First-principles data

Within optB88-vdW//rev-vdW-DF2, HCOOH* dissociation to CHOH* + O* on I/Mo(321) with 5.4 I atoms/nm² (1.11 nm² of surface per periodic cell) (remark: the same calculation in rev-vdW-DF2 missed its lab check on clean surfaces' barriers; the layer rearranges into a higher form than its reference, and a lower one may exist; any barrier to entering the layer is left out) is found to have an ETS relative to the gas-phase reactant of -0.33 eV.

*HCOOH → *COOH + *H on CH₂CHCHCH₂*-precovered Ru(0001), 2.0 CH₂CHCHCH₂* nm⁻² (1.02 nm² of surface per periodic cell) was studied in optB88-vdW//rev-vdW-DF2 (remark: the same calculation in rev-vdW-DF2 missed its lab check on clean surfaces' barriers; any barrier to entering the layer is left out), where its ETS relative to the gas-phase reactant equals -0.57 eV.